At the r2SCAN level, an O atom (bonded to 1 In and 2 Ga; 2.95 Å from the defect) at an O vacancy (charge +2; the missing O was bonded to 2 In, 1 Ga and 1 Zn; nearest metals In at 2.4 Å, In at 2.5 Å, Zn at 2.5 Å, Ga at 2.9 Å and Ga at 3.4 Å) in amorphous InGaZnO4 quenched at 3 K/ps (remark: such values missed their lab check; a learned potential made the glass) shows a quadrupole coupling C_Q of ¹⁷O of 4.73 MHz and a field-gradient asymmetry η of 0.82. At the rev-vdW-DF2 level, the reaction 1/2 CoSi(s) + SiH2Cl2(g) → 1/2 CoSi2(s) + 1/2 SiCl4(g) + H2(g) (remark: not checked against measurements) shows an electronic reaction energy of -0.19 eV, a reaction free energy with each gas at 1 bar (200 °C) of -0.37 eV, a reaction free energy with each gas at 1 bar (300 °C) of -0.40 eV and a reaction free energy with each gas at 1 bar (400 °C) of -0.44 eV. According to r²SCAN+rVV10, one adsorbed Au atom at an A-type step (square, {100}-like step face) on Au(111) has a distance to the nearest Au atom (at the step's foot) of 2.71 Å, a Bader charge (at the step's foot) of -0.05 e and a magnitude of its Hirshfeld spin moment (at the step's foot) of 0.00 μB. According to harmonic transition-state theory on r²SCAN+rVV10//rev-vdW-DF2, the surface dissociation step H2(ad) → 2 H(ad) on cobalt(0001) (remark: the same calculation in rev-vdW-DF2 missed its lab check on barriers; a stray imaginary mode, so a lower structure may lie near; it probably has a faster way to split; DFT didn't follow the whole path) has a log10 of the forward rate constant in s⁻¹ (200 °C) of 11.3, a log10 of the forward rate constant in s⁻¹ (300 °C) of 11.9, a log10 of the forward rate constant in s⁻¹ (400 °C) of 12.3, a log10 of the backward rate constant in s⁻¹ (300 °C, per site at unit coverages) of 4.5 and a log10 of the reaction probability per collision from the gas (300 °C) of -0.2. At the transition-state theory on HSE06-D3(BJ)//r²SCAN+rVV10 with a CCSD(T) cluster correction level, the etch step (*Ge)SiHF2 + HF(g) → *GeH + SiHF3(g) (HF breaking the last Si-Ge back bond) on H-covered Ge(111) with one adatom bound to each topmost Ge (simulation cell of 1.25 nm²) (remark: r2SCAN+rVV10 missed its lab check on barriers) shows a log10 of the rate of crossing the barrier in s⁻¹ (from the gas at 1 Torr, per free site, 25 °C) of -20.9, a log10 of the rate of crossing the barrier in s⁻¹ (from the gas at 1 Torr, per free site, 250 °C) of -10.8, a log10 of the rate of crossing the barrier in s⁻¹ (from the gas at 1 Torr, per free site, 600 °C) of -5.4, a log10 of the rate constant of crossing the barrier in s⁻¹ (from the adsorbed state, 25 °C) of -14.3 and a log10 of the rate constant of crossing the barrier in s⁻¹ (from the adsorbed state, 250 °C) of -3.1. According to harmonic transition-state theory on r²SCAN+rVV10//rev-vdW-DF2, Al(CH3)F dissociation into AlF and CH3 on the Al-terminated (110) surface of γ-TiAl (remark: the same calculation in rev-vdW-DF2 missed its lab check on barriers; only an estimate, as no saddle converged; the slab's lower magnetic state isn't used) has a log10 of the forward rate constant in s⁻¹ (200 °C) of 6.1, a log10 of the forward rate constant in s⁻¹ (300 °C) of 7.2, a log10 of the forward rate constant in s⁻¹ (400 °C) of 8.0 and a log10 of the backward rate constant in s⁻¹ (300 °C, per site at unit coverages) of 12.3. At the r²SCAN+rVV10 level, an isolated Ni adatom on Mo(110) shows a distance to the nearest Mo atom (at the easiest hop's saddle) of 2.33 Å, a height above the clean surface's outermost atom (at the easiest hop's saddle) of 1.82 Å, a Bader charge (at the easiest hop's saddle) of -0.36 e and a magnitude of its Hirshfeld spin moment (at the easiest hop's saddle) of 0.00 μB. At the r²SCAN+rVV10 level, t-HfO2:In (P42/nmc) with 6.25% In on the cation sublattice and 1.56% charge-compensating V_O on the O sublattice (lattice-matched to the polar phase's (111) plane under 0% biaxial strain, own minimum-energy orientation, cation disorder from a single Hf30In2O63 SQS) (remark: the tetragonal cell is distorted, and is tetragonal only on average) shows a volume per cation site of 33.20 Å³ and a mean in-plane stress (positive if tensile) of -0.5 GPa. According to transition-state theory on r²SCAN+rVV10, the reaction BuPO3H2 → O2P(OH)Bu* + H* (by O-H scission; BuPO3H2 = butylphosphonic acid) on pristine Pt(111) (surface cell area 1.07 nm², p = 10 Pa) (remark: this method missed its lab check on sticking probabilities; its electronic state is in doubt) has a Arrhenius activation energy of the reaction from the adsorbed state (250 °C) of 0.55 eV, a log10 of the prefactor of the reaction from the adsorbed state in s⁻¹ (250 °C) of 12.8, a log10 of the rate constant of the reaction from the adsorbed state in s⁻¹ (250 °C) of 7.4, a log10 of the reverse rate constant in s⁻¹ (250 °C) of 7.8 and a log10 of the reaction probability per collision (250 °C) of 0.0. According to optB88-vdW//rev-vdW-DF2, splitting of chemisorbed SiCl3I into adsorbed SiCl3 and an iodine adatom on Si-terminated NbSi2(10-12) (remark: not checked against measurements) has a reaction energy (each species adsorbed separately) of -1.34 eV. According to HSE06 on r²SCAN geometries, Si3Ge (space group P-4m2) with 12.5% of the Ge atoms replaced by Sb (1.5×10²¹ cm⁻³) (non-SOC calculation, ordered alloy host at its undoped r2SCAN lattice constants, periodic neutral impurity array) (remark: this method missed its lab check) has an optical effective mass (undoped host with as many electrons in rigid bands) of 0.446 m_e and a unscreened plasma energy (undoped host with as many electrons in rigid bands) of 2.16 eV. At the r2SCAN level, w-ZnO ((0001) film, biaxial in-plane strain of -3%) (remark: not checked against measurements) shows a lattice constant a of 3.138 Å and a lattice constant c of 5.365 Å. At the r²SCAN+rVV10 level, one calcium atom on a free-standing, defect-free hexagonal BN monolayer (remark: not checked against measurements) shows a barrier to pass through the sheet from where it lands of 7.73 eV. At the a mean-field microkinetic model on r²SCAN+rVV10//rev-vdW-DF2 (worse than guessing on published processes) level, thermal ALD of CuAl2 on Al-terminated θ-CuAl2(001) from Cu(dmap)2, then AlI3, then H2 (doses: 10 Pa for 2 s then 100 Pa for 10 s then 100 Pa for 10 s, with 5 s purges, dmap: 1-dimethylamino-2-propoxide) (remark: this model missed its lab check; the precursor already loosens a ligand as it lands; the model has no sink for the precursor's carbon, so any that stays limits growth; saturation is unsure, as dense layers rebuild the surface; no growth of CuAl2, with solid Al2O3 favoured; that may be false, as this functional puts deposition too far uphill; not yet steady) shows a net Al growth per cycle (200 °C) of 0.00 atoms/nm² and a net Cu growth per cycle (200 °C) of 0.0093 atoms/nm². According to TASK on r²SCAN geometries, GaN:Sn (P6_3mc, N_Sn = 6.1×10²⁰ cm⁻³, substitutional on 1.39% of the Ga sublattice) (without spin-orbit coupling, periodic arrangement of neutral dopant atoms, undoped bulk r2SCAN cell dimensions) (remark: not checked against measurements) has a Fermi level above the conduction band edge of 0.883 eV. According to PW6B95-D3(BJ)//ωB97X-D3(BJ), the reactant complex of the gas-phase reaction Hf(CH3O)(MeCp)2(CH3) + HOSiH2OSiH2OH → Hf(OSiH2OSiH2OH)(MeCp)2(CH3) + CH3OH (singlet; second reactant: a molecular model of a pair of neighbouring silanols; surface modeled: silica) (remark: not checked against measurements) has an enthalpy at 298 K relative to the separated reactants of -54.1 kJ/mol. At the LAK on r²SCAN geometries level, an O atom (bonded to 2 In and 2 Zn; 2.45 Å from the defect) at interstitial H (charge +1; as a hydroxyl; nearest metals Zn at 2.5 Å, Zn at 2.6 Å, In at 2.6 Å, In at 2.6 Å and Zn at 2.8 Å) in amorphous oxide of In and Zn in the atomic ratio 1:2 (remark: such values missed their lab check; a learned potential made the glass; the sign means little, as η is near 1) shows a quadrupole coupling C_Q of ¹⁷O of -2.03 MHz. According to transition-state theory on r²SCAN-D4//PBE0-D3(BJ), the gas-phase reaction TiBr4 + H2 → TiHBr3 + HBr (remark: not checked against measurements; the saddle lies below the separated products) has a log10 of the rate per molecule in s⁻¹ under 100 Pa of the co-reactant (200 °C) of -14.4, a log10 of the rate per molecule in s⁻¹ under 100 Pa of the co-reactant (300 °C) of -11.1 and a log10 of the rate per molecule in s⁻¹ under 100 Pa of the co-reactant (400 °C) of -8.7. According to r²SCAN+rVV10, polar orthorhombic (Pca21) HfO2 with Sr on 6.25% of the cation sites and compensating vacancies on 3.12% of the O sites ((111) film at -2% biaxial strain, one quasi-random Hf30Sr2O62 cell) has an effective coordination number of Sr of 6.4, a mean bond length of Sr of 2.445 Å, an effective coordination number of Hf of 6.5, a mean bond length of Hf of 2.110 Å, an effective coordination number of O of 3.3 and a mean bond length of O of 2.113 Å. At the scalar-relativistic r²SCAN level, an isolated pair of neutral K and Se atoms (lowest electronic state found) shows a highest occupied orbital energy (1.8 Å apart) of -3.45 eV, a highest occupied orbital energy (2 Å apart) of -4.40 eV, a highest occupied orbital energy (2.2 Å apart) of -4.48 eV and a highest occupied orbital energy (2.4 Å apart) of -4.23 eV. According to HSE06 ΔSCF, a Si atom (bonded to 4 O at 1.60 to 1.65 Å; 0.5 Å into the amorphous SiO2 from the interface) in a stack of model 2 of an amorphous SiO2 film on amorphous InGaZnO4 (remark: atoms' shifts narrowly missed their lab check; one small model of the interface; the frozen core made Si's shifts 12% too large in test molecules) has a core-level Si 2p binding-energy shift (relative to the mean line inside the amorphous SiO2) of -0.63 eV. At the DD-RSH-CAM level, Ni on Zr's site in monoclinic ZrO2 in P21/c shows a distance from the Ni atom to its nearest neighbour, O (charge +2) of 1.94 Å, a displacement of the Ni atom from the lattice site (charge +2) of 0.45 Å, a distance from the Ni atom to its nearest neighbour, O (charge +1) of 1.86 Å, a displacement of the Ni atom from the lattice site (charge +1) of 0.48 Å, a distance from the Ni atom to its nearest neighbour, O (charge -2) of 2.00 Å and a displacement of the Ni atom from the lattice site (charge -2) of 0.24 Å. According to r2SCAN, t-Hf0.5Zr0.5O2:Sm (P42/nmc) with 18.8% Sm on the cation sublattice and 4.69% charge-compensating V_O on the O sublattice (zero stress, one Hf13Zr13Sm6O61 special quasirandom structure (SQS)) (remark: the same calculation in r2SCAN+rVV10 missed its lab check; the polar phase is strongly distorted; a more distorted form of the stress-free polar phase is lower; the tetragonal cell is distorted, and is tetragonal only on average; nearer to cubic than to tetragonal) has an energy relative to the polar Pca21 phase of -85.4 meV per formula unit. According to rev-vdW-DF2, Ta(NH2)I2* → Ta(HI)(NH)I* on the N-terminated ε-TaN(10-11) surface (remark: this method puts whole depositions too far uphill) has a reaction energy (each species adsorbed separately) of 1.25 eV. According to RPBE on rescaled PBEsol geometries, the (3 -1 1) surface of RuAl in Pm-3m (unreconstructed, vicinal to Al-ended (100), lowest-energy edge termination in PBEsol at midway chemical potentials, whose least coordinated atom is Al with 6 neighbours, stoichiometric) (remark: not checked against measurements) has a surface energy (chemical potentials midway between the pure elements' limits) of 1.7 J/m². According to r²SCAN+rVV10, layered h-AlN (constrained flat) doped with 4.17 cat.% Hf and with C on 4.17% of the anion sites (zero stress, one Al46Hf2C2N46 special quasirandom structure (SQS)) has a mean Bader charge of Al of 2.52 e, a mean Bader charge of Hf of 2.31 e, a mean Bader charge of N of -2.50 e and a mean Bader charge of C of -2.94 e. According to harmonic transition-state theory on RPBE//rev-vdW-DF2, the reaction SiHF* → SiF* + H* on Si-terminated C49-TiSi2(021) (axes a < c < b) has a log10 of the forward rate constant in s⁻¹ (200 °C) of 10.1, a log10 of the forward rate constant in s⁻¹ (300 °C) of 10.6, a log10 of the forward rate constant in s⁻¹ (400 °C) of 11.0 and a log10 of the backward rate constant in s⁻¹ (300 °C, per site at unit coverages) of 6.9. At the r²SCAN+rVV10 level, initially bare monoclinic HfO2(-111), after replacing 5.3 O per nm² by 2 Cl each (1.31 nm² cell) (remark: a rebuilt layer, which a real surface needn't reach) shows a shift of the vacuum level from the unmodified surface (against the potential deep in the slab) of 2.25 eV. According to DD-PBE0 on HSE06 geometries, a vacancy of Al next to a vacancy of O in theta-Al2O3 in C2/m (charge +2, spin 3/2, on the Al site with 4 O at a mean 1.77 Å and the O site with 3 Al at a mean 1.83 Å, about Cs symmetry, nucleus: Al with 4 O at 1.76 to 1.79 Å, 5.98 Å from the atom with the most spin, mean of 2 alike) (remark: the ground state is unsure; the isotropic part lacks core polarization) has an isotropic ²⁷Al hyperfine coupling a of -4.90 MHz and an axial ²⁷Al hyperfine coupling b (A∥ = a + 2b) of 0.33 MHz. According to PBEsol, the amorphous phase of Cu80Si20 (generated by melt quenching) (remark: a learned potential made the glass) has a typical distance from Si to the nearest Si of 3.11 Å, a typical distance from Si to the nearest Cu of 2.33 Å and a typical distance from Cu to the nearest Cu of 2.44 Å. At the HISS level, a silicon vacancy near the interface between SiO2 and Si(001) in model 3 (depth in Si = 3.4 Å, relative to interface 1) (remark: one site in one model; a nearby site is lower; a lower state of another sort isn't counted; includes a wider rearrangement of the stack; the same calculation in HSE06 missed its lab check) shows a transition level above valence band of Si (0/-1) of 1.13 eV. At the PBEsol level, the band of the rock of CH3 bonded to Si (mixed with the rock of NH2 bonded to Al; the 2nd highest in wavenumber of 3 such; 2 modes per cell) at the reacting site after the step N-H* + SiMe3(NMe2) → N-SiMe3* + HNMe2 on AlN(10-10), with one NH2 on each top Al and one H on each top N (0.9 nm² cell) (remark: not checked against measurements; the product may have lower forms; rough, from few k-points) shows an infrared intensity (per cell, summed over both in-plane directions) of 170 km/mol.